LAK run on ZrInSi2 (P4/mmm), on the lattice of ZrInAl2 finished: electronic density of states near the Fermi level (within about 0.2 eV) = 0.480 states/eV per atom